Task: estimate the r2SCAN meta-GGA result for carbon on the oxygen site with added hydrogen near the interface of a-SiO₂ on a-InGaZnO₄ (d_int = 6.7 Å (in a-InGaZnO₄, from interface #2)) (remark: one site in one model; includes a wider rearrangement of the stack; an unsure charge correction; its depth differs with its charge; the passivant doesn't stay bonded at the defect; a nearby site is lower; a lower state of another sort isn't counted; not checked against measurements).
Answer: binding energy (positive if bound) relative to interstitial H 6.0 Å into the amorphous InGaZnO4 (Fermi level at the VBM of amorphous InGaZnO4) -0.28 eV, binding energy (positive if bound) relative to interstitial H 6.0 Å into the amorphous InGaZnO4 (Fermi level at mid-gap of amorphous InGaZnO4) -0.28 eV and binding energy (positive if bound) relative to interstitial H 6.0 Å into the amorphous InGaZnO4 (Fermi level at the CBM of amorphous InGaZnO4) -0.28 eV